Computed values

An O atom (bonded to 1 Ga and 3 Zn; 1.71 Å from the defect) at interstitial H (charge +1; as a hydroxyl; nearest metals Ga at 2.3 Å, Zn at 2.5 Å, Zn at 2.6 Å, Ga at 2.6 Å and Zn at 2.8 Å) in amorphous phase of InGaZnO₄ (270 K/ps quench) was studied in LAK on r2SCAN geometries (remark: such values missed their lab check; a learned potential made the glass; includes a lasting rearrangement of the glass), where its nuclear quadrupole coupling constant C_Q of ¹⁷O equals -1.49 MHz.